First-principles data

We ran HSE06 on monoclinic CrV₂Te₄ (C2/m, monoclinic) and found that its net magnetic moment μ is 0.29 μB per atom. When tetragonal C₂ZnN₂ (I4̄2d, tetragonal) (on the lattice of C2HgN2) is calculated with HSE06+D3, the effective mass of electrons is 3.38 mₑ.